Simulation summary

compound, symmetry, case, theory, remark, "mean in-plane stress, positive in tension [GPa]"
stannite Cu₂CdGeSe₄, I4̄2m, "ε_biax = +2% in the (001) plane, all other strains zero", PBEsol, doubtful, 2.584